First-principles data

In5AlAs3Sb3 (P3m1, no. 156), In_Sb× center (site 2 of 3), 36-atom simulation cell by GGA-PBEsol (remark: doubtful) → net magnetic moment of the simulation cell (spin only) 0.440 Bohr magnetons, largest local magnetic moment (spin contribution) 0.062 Bohr magnetons
GaAl5N4P2 (Cm, no. 8), Si_P center (site 2 of 2), 1 out of 8 by r2SCAN+rVV10 (remark: doubtful) → net magnetic moment of the simulation cell (spin only) 0.333 Bohr magnetons, largest local magnetic moment (spin contribution) 0.079 Bohr magnetons
BaPbOsO6 (P312, no. 149), Pb_i× center, 27-atom simulation cell by PBEsol+SOC (remark: doubtful: the moment doesn't fit the electron count, so bands are partly filled on this k-mesh) → net magnetic moment of the simulation cell (spin only) 1.795 Bohr magnetons, largest local magnetic moment (spin contribution) 0.378 Bohr magnetons, maximum absolute m_orb over all atomic sites 0.077 Bohr magnetons
HfZrPtS6 (P3m1, no. 156), As_S center (site 5 of 6), 1 out of 24 by rVV10 → net magnetic moment of the simulation cell (spin only) 0.938 Bohr magnetons, largest local magnetic moment (spin contribution) 0.200 Bohr magnetons
Ba2ScAsO6 (Fm-3m, no. 225), Sn_As center, 1 out of 4 by optB88-vdW (remark: doubtful) → net magnetic moment of the simulation cell (spin only) 0.005 Bohr magnetons, largest local magnetic moment (spin contribution) 0.000 Bohr magnetons
AgI (P63mc), neutral I vacancy (site 1 of 2), 32-atom cell by HSE06+D3(BJ) (remark: doubtful) → net magnetic moment of the simulation cell (spin only) 0.500 Bohr magnetons, largest local magnetic moment (spin contribution) 0.061 Bohr magnetons
two-layer pseudowollastonite (CaSiO3) (C2/c), B substituting for Si (site 1 of 2), 1 in 6 by r2SCAN+rVV10 → net magnetic moment of the simulation cell (spin only) 1 Bohr magnetons, largest local magnetic moment (spin contribution) 0.328 Bohr magnetons
CaSnAs2O8 (C2/m, no. 12), v_As× center, 48-atom simulation cell by r²SCAN → net magnetic moment of the simulation cell (spin only) 1 Bohr magnetons, largest local magnetic moment (spin contribution) 0.340 Bohr magnetons
CsYCdBr6 (P312, no. 149), Br_i× center, 27-atom simulation cell by DFT-LDA → net magnetic moment of the simulation cell (spin only) 1 Bohr magnetons, largest local magnetic moment (spin contribution) 0.330 Bohr magnetons
V2CoAl (I4/mmm, no. 139), neutral antisite vanadium on the aluminum sublattice, 32-atom simulation cell by GGA-PBEsol (remark: doubtful) → net magnetic moment of the simulation cell (spin only) 2.375 Bohr magnetons
SrSnO3 (P21/m), P substituting for O (site 2 of 3), 1 in 18 by GGA-PBEsol → net magnetic moment of the simulation cell (spin only) 1 Bohr magnetons, largest local magnetic moment (spin contribution) 0.434 Bohr magnetons
ZrSiO4 (I41/amd), Rh substituting for Si, 1 in 6 by DFT-LDA → net magnetic moment of the simulation cell (spin only) 1 Bohr magnetons, largest local magnetic moment (spin contribution) 0.589 Bohr magnetons
chalcopyrite-type zinc tin antimonide, Nb_Sn center, 1 out of 8 by HISS → net magnetic moment of the simulation cell (spin only) 1 Bohr magnetons, largest local magnetic moment (spin contribution) 0.869 Bohr magnetons
Al2NP (R3m, no. 160), v_Al× center (4-fold site), 52-atom simulation cell by r2SCAN+D3(BJ) → net magnetic moment of the simulation cell (spin only) 0.925 Bohr magnetons, largest local magnetic moment (spin contribution) 0.229 Bohr magnetons
θ-aluminum(III) oxide, As_O center (site 1 of 3), 1 out of 36 by GAM → net magnetic moment of the simulation cell (spin only) 1 Bohr magnetons, largest local magnetic moment (spin contribution) 0.310 Bohr magnetons
Li2BaSiSSe3 (Cm), Cl substituting for S, 1 in 8 by GGA-PBEsol → net magnetic moment of the simulation cell (spin only) 1 Bohr magnetons, largest local magnetic moment (spin contribution) 0.277 Bohr magnetons
CsVP2S7 (C2, no. 5), Sb_P center, 1 out of 6 by GGA-PBEsol → net magnetic moment of the simulation cell (spin only) 4 Bohr magnetons, largest local magnetic moment (spin contribution) 1.605 Bohr magnetons
LiYF4 (I41/a), Hf substituting for Y, 1 in 4 by TASK → net magnetic moment of the simulation cell (spin only) 0.999 Bohr magnetons, largest local magnetic moment (spin contribution) 0.817 Bohr magnetons
polonium(IV) oxide (Fm-3m, no. 225), Bi_Po center, 1 out of 16 by vdW-DF (remark: doubtful: the moment doesn't fit the electron count, so bands are partly filled on this k-mesh) → net magnetic moment of the simulation cell (spin only) 0.566 Bohr magnetons, largest local magnetic moment (spin contribution) 0.060 Bohr magnetons
Cs2NaAlF6 (Fm-3m, no. 225), Na_Al× center, 40-atom simulation cell by DFT-LDA → net magnetic moment of the simulation cell (spin only) 2 Bohr magnetons, largest local magnetic moment (spin contribution) 0.203 Bohr magnetons
magnesium metasilicate post-perovskite (Cmcm, no. 63), Co_Mg center, 1 out of 6 by PBEsol+SOC → net magnetic moment of the simulation cell (spin only) 2.995 Bohr magnetons, largest local magnetic moment (spin contribution) 2.518 Bohr magnetons, maximum absolute m_orb over all atomic sites 0.186 Bohr magnetons
LiNbO3-type zinc metatitanate, Mg_Ti center, doped with 25% magnesium by mBJ → net magnetic moment of the simulation cell (spin only) 2 Bohr magnetons, largest local magnetic moment (spin contribution) 0.503 Bohr magnetons
Cs2CaSe2 (C2/c), neutral Cs vacancy, 30-atom cell by HSE12s (remark: doubtful) → net magnetic moment of the simulation cell (spin only) 0.500 Bohr magnetons, largest local magnetic moment (spin contribution) 0.191 Bohr magnetons
AgCrO3F (C2/m), N substituting for O (1-fold site), 8.33% N by r2SCAN+D3(BJ) → net magnetic moment of the simulation cell (spin only) 1 Bohr magnetons, largest local magnetic moment (spin contribution) 0.358 Bohr magnetons
wolframite-type MgMoO4 (P2/c), Ag substituting for Mo, 25% Ag by MS1 → net magnetic moment of the simulation cell (spin only) 1 Bohr magnetons, largest local magnetic moment (spin contribution) 0.396 Bohr magnetons
bismuth cuprate (P4/ncc, no. 130), Mo_Bi center, 1 out of 8 by r2SCAN+rVV10 (remark: not the ground state) → net magnetic moment of the simulation cell (spin only) 1 Bohr magnetons, largest local magnetic moment (spin contribution) 0.424 Bohr magnetons
FrRb3Se2 (P-4m2, no. 115), v_Rb× center (site 3 of 3), 24-atom simulation cell by MS-B86bl → net magnetic moment of the simulation cell (spin only) 1 Bohr magnetons, largest local magnetic moment (spin contribution) 0.112 Bohr magnetons
Rb2AuCl (R-3m), neutral Cl vacancy, 28-atom cell by r²SCAN (remark: doubtful: the moment doesn't fit the electron count, so bands are partly filled on this k-mesh) → net magnetic moment of the simulation cell (spin only) 0.750 Bohr magnetons, largest local magnetic moment (spin contribution) 0.014 Bohr magnetons
UNi5 (F-43m), Pd substituting for Ni (16-fold site), 1 in 20 by r²SCAN (remark: doubtful: the cells may be in different spin or electronic states, so their differences needn't come from the stated change) → net magnetic moment of the simulation cell (spin only) 0.148 Bohr magnetons
Cs2SrMgBi2 (P-4m2, no. 115), Sr_Cs× center, 24-atom simulation cell by r2SCAN+D4 (remark: doubtful) → net magnetic moment of the simulation cell (spin only) 0.090 Bohr magnetons, largest local magnetic moment (spin contribution) 0.018 Bohr magnetons
ZnTiF6 (P-31c), V substituting for Ti, 1 in 6 by GGA-PBEsol → net magnetic moment of the simulation cell (spin only) 1 Bohr magnetons, largest local magnetic moment (spin contribution) 0.825 Bohr magnetons
AgCu2MnSe4 (I-42m, no. 121), Cd_Ag center, 1 out of 4 by HSE → net magnetic moment of the simulation cell (spin only) 9.005 Bohr magnetons, largest local magnetic moment (spin contribution) 3.854 Bohr magnetons